First-principles data

Cu7IrAl8O16 [C2/m], close pair
functional: PET-OMat-S (machine-learned potential)
interaction energy of the pair (negative for attraction): -1.016 eV